Calculated properties

Within PBE0-D3(BJ)//ωB97X-D3(BJ), gaseous HfEtCl (name: chloro(ethyl)hafnium) (remark: not checked against measurements; the spin-orbit correction may lower a closed shell slightly too much) is found to have a vertical ionisation energy (VIE) of 6.97 eV, an adiabatic ionization potential with rearrangement of the cation of 6.39 eV, an EA_vert of 0.77 eV and an AEA of 0.85 eV.
gaseous BCl2(OH2) (name: aquadichloroboron) was studied in ωB97M-V//ωB97X-D3(BJ) (remark: not checked against measurements), where its vertical ionisation energy (VIE) equals 7.19 eV, its adiabatic ionization energy equals 5.54 eV, its AEA to a weakly bound anionic complex of fragments equals 1.66 eV and its VDE of the anionic complex of weakly interacting fragments equals 2.73 eV.
gaseous B(OMe) (name: methoxoboron) was studied in CCSD(T)//ωB97X-D3(BJ) (remark: not checked against measurements), where its vertical ionisation energy (VIE) equals 9.36 eV and its adiabatic ionization energy equals 9.05 eV.
gaseous FeCl(CO)4 (name: tetracarbonylchloroiron) was studied in PBE0-D3(BJ)//ωB97X-D3(BJ) (remark: not checked against measurements), where its vertical ionisation energy (VIE) equals 8.44 eV.
gaseous CuH(hfac) (name: (hexafluoroacetylacetonato)hydridocopper) was studied in r2SCAN-D4//ωB97X-D3(BJ) (remark: not checked against measurements), where its vertical ionisation energy (VIE) equals 9.90 eV and its adiabatic ionization potential with rearrangement of the cation equals 7.85 eV.
Within PBE0-D3(BJ)//ωB97X-D3(BJ), gaseous HfCl3(OtBu) (name: (tert-butoxo)trichlorohafnium) (remark: not checked against measurements) is found to have a vertical ionisation energy (VIE) of 10.41 eV, an adiabatic ionization energy of 9.77 eV, an AEA of 0.57 eV and a vertical detachment energy of the anion of 2.00 eV.
Within CCSD(T)//ωB97X-D3(BJ), gaseous SeH(SiMe3) (name: hydrido(trimethylsilyl)selenium) (remark: not checked against measurements) is found to have a vertical ionisation energy (VIE) of 8.88 eV and an adiabatic ionization energy of 8.60 eV.
Within PBE0-D3(BJ)//ωB97X-D3(BJ), gaseous AgO (name: silver monoxide) (remark: not checked against measurements) is found to have a vertical ionisation energy (VIE) of 9.05 eV, an adiabatic ionization energy of 8.93 eV, an EA_vert of 1.24 eV, an AEA of 1.28 eV and a vertical detachment energy of the anion of 1.34 eV.
gaseous MoH2F4 (name: tetrafluorodihydridomolybdenum) was studied in r2SCAN-D4//ωB97X-D3(BJ) (remark: not checked against measurements), where its vertical ionisation energy (VIE) equals 11.48 eV, its adiabatic ionization potential with rearrangement of the cation equals 8.50 eV, its EA_vert equals 2.42 eV, its AEA equals 3.03 eV and its vertical detachment energy of the anion equals 3.51 eV.
Within ωB97M-V//ωB97X-D3(BJ), gaseous SnOCl (name: chlorooxotin) (remark: not checked against measurements) is found to have a vertical ionisation energy (VIE) of 10.25 eV, an adiabatic ionization potential with rearrangement of the cation of 8.66 eV, an EA_vert of 2.72 eV, an AEA of 3.17 eV and a vertical detachment energy of the anion of 3.53 eV.
Within r2SCAN-D4//ωB97X-D3(BJ), gaseous Ir(CO)3 (name: tricarbonyliridium) (remark: not checked against measurements) is found to have a vertical ionisation energy (VIE) of 8.19 eV, an adiabatic ionization energy of 7.95 eV, an EA_vert of 1.96 eV, an AEA of 2.71 eV and a vertical detachment energy of the anion of 3.45 eV.
gaseous SiEtCl2 (name: dichloro(ethyl)silicon) was studied in PBE0-D3(BJ)//ωB97X-D3(BJ) (remark: not checked against measurements), where its vertical ionisation energy (VIE) equals 8.33 eV, its adiabatic ionization energy equals 7.21 eV, its EA_vert equals 1.18 eV and its vertical detachment energy of the anion equals 2.76 eV.
gaseous AlMe(NMe2)2 (name: bis(dimethylamido)(methyl)aluminium) was studied in r2SCAN-D4//ωB97X-D3(BJ) (remark: this method's mean absolute error is over its lab check's limit), where its vertical ionisation energy (VIE) equals 7.21 eV.
gaseous RuCp2 (name: bis(cyclopentadienyl)ruthenium) was studied in r2SCAN-D4//ωB97X-D3(BJ), where its vertical ionisation energy (VIE) equals 7.34 eV.
Within PBE0-D3(BJ)//ωB97X-D3(BJ), gaseous HfF(NMe2) (name: (dimethylamido)fluorohafnium) (remark: not checked against measurements) is found to have a vertical ionisation energy (VIE) of 6.57 eV, an adiabatic ionization energy of 6.33 eV, an EA_vert of 0.37 eV, an AEA of 0.45 eV and a vertical detachment energy of the anion of 0.61 eV.
Within PBE0-D3(BJ)//ωB97X-D3(BJ), gaseous AsF5 (name: arsenic pentafluoride) (remark: the double hybrid and the other functionals disagree) is found to have a vertical ionisation energy (VIE) of 14.85 eV.
Within ωB97M-V//ωB97X-D3(BJ), gaseous Ti(NEt2) (name: (diethylamido)titanium) (remark: not checked against measurements; a ground state's spin is unsure; not a one-electron transition, so may not be a spectrum's first strong band) is found to have a vertical ionisation energy (VIE) of 5.63 eV.
gaseous Ni(CNMe) (name: (methyl isocyanide)nickel) was studied in r2SCAN-D4//ωB97X-D3(BJ) (remark: not checked against measurements; the double hybrid and the other functionals disagree), where its vertical ionisation energy (VIE) equals 6.61 eV, its AEA equals 0.43 eV and its vertical detachment energy of the anion equals 0.66 eV.
gaseous SiHClBr (name: bromochlorosilyl radical) was studied in ωB97M-V//ωB97X-D3(BJ) (remark: not checked against measurements), where its vertical ionisation energy (VIE) equals 8.69 eV, its EA_vert equals 1.62 eV, its AEA equals 2.54 eV and its vertical detachment energy of the anion equals 3.21 eV.
gaseous SiMeBr3 (name: tribromo(methyl)silane) was studied in r2SCAN-D4//ωB97X-D3(BJ) (remark: not checked against measurements), where its vertical ionisation energy (VIE) equals 9.93 eV, its adiabatic ionization energy equals 9.83 eV, its AEA equals 0.93 eV and its vertical detachment energy of the anion equals 2.60 eV.
Within PBE0-D3(BJ)//ωB97X-D3(BJ), gaseous TiCl(NMe2) (name: chloro(dimethylamido)titanium) (remark: not checked against measurements) is found to have a vertical ionisation energy (VIE) of 6.84 eV, an adiabatic ionization energy of 6.68 eV and an EA_vert of 0.47 eV.
Within CCSD(T)//ωB97X-D3(BJ), gaseous SOBr (name: bromooxosulfur) (remark: not checked against measurements) is found to have a vertical ionisation energy (VIE) of 9.40 eV, an adiabatic ionization energy of 9.30 eV and an EA_vert of 1.64 eV.
gaseous Pd(CO)4 (name: tetracarbonylpalladium) was studied in PBE0-D3(BJ)//ωB97X-D3(BJ) (remark: not checked against measurements), where its vertical ionisation energy (VIE) equals 8.98 eV, its adiabatic ionization energy equals 8.17 eV, its AEA to a weakly bound anionic complex of fragments equals 0.62 eV and its VDE of the anionic complex of weakly interacting fragments equals 1.17 eV.
gaseous BOCl (name: chlorooxoboron) was studied in CCSD(T)//ωB97X-D3(BJ) (remark: not checked against measurements), where its vertical ionisation energy (VIE) equals 12.86 eV, its adiabatic ionization energy equals 12.50 eV, its AEA equals 0.14 eV and its vertical detachment energy of the anion equals 1.71 eV.